Simulation summary

We ran r²SCAN on ZnInPTe [R3m] and found that its ΔH$_{f}$ is -0.5 eV/atom.
We ran MACE-MPA-0 (machine-learned potential) on TiNb$_{2}$Sr$_{3}$O$_{9}$ [P$\bar{3}$m1] and found that its G$_{H}$ is 84.08 GPa, its VRH Young's modulus is 216.5 GPa, its elastic constant C$_{11}$ is 275.6 GPa, its elastic constant C$_{12}$ is 109.7 GPa, its elastic constant C$_{13}$ is 123.7 GPa and its elastic constant C$_{33}$ is 263.8 GPa.
When Pd$_{2}$Co$_{7}$Y$_{3}$ [R$\bar{3}$m] is calculated with PBEsol, the D(E) averaged from about 0.4 eV below to about 0.4 eV above E$_{F}$ is 1.172 states/eV per atom, the spin polarization near E$_{F}$ is -55.18 %, the G$_{H}$ is 43.21 GPa, the VRH Young's modulus is 118.0 GPa, the elastic constant C$_{11}$ is 216.9 GPa and the elastic constant C$_{12}$ is 126.9 GPa.
We ran MVS on Co$_{3}$Ni$_{2}$ [I4/mmm] (lattice fixed to that of Rh$_{2}$Co$_{3}$) and found that its D(E) averaged from about 0.2 eV below to about 0.2 eV above E$_{F}$ is 1.055 states/eV per atom, its spin polarization near E$_{F}$ is -77.50 % and its maximum spin magnetic moment on a single atom is 2.017 μ_B.